With r²SCAN, we obtain for HfZr2O3 (P-62m) an incompressibility of 213 GPa.

With r²SCAN, we obtain for Cu2Be9SnTe12 (P-42m) a ρ_calc of 5.33 g/cm^3, a ΔE vs. competing phases of 23 meV per atom, a cohesive energy (E_coh) of 3.39 eV atom⁻¹ and a DOS(E_F) of 0.01 per eV per atom.